Simulation summary

FeCo₄Pd (space group P6/mmm)
functional: rVV10
orbital moment of the most magnetic element: 0.068 μB
Poisson's ratio (Hill average): 0.338
longitudinal speed of sound in a polycrystal: 5.522 km/s
transverse speed of sound in a polycrystal: 2.730 km/s
elastic Debye temperature: 396.2 K

Ag₂MgSiS₄ (space group Pmn2₁)
functional: r2SCAN
mean electron effective mass: 0.25 m_e

NaBaSrO₆At (space group F-43m)
functional: HSE06
volume: 15 Å³/atom

ordered Hf₀.₅Zr₀.₅Ga (space group C2), -1.5% biaxial strain in the (100) plane
functional: r2SCAN
volume: 18 Å³/atom